{"formula": "Ag2In2LaSc2", "sg": "R-3m", "xc": "r2SCAN meta-GGA", "electronic DOS at the Fermi energy [per eV per atom]": 0.63}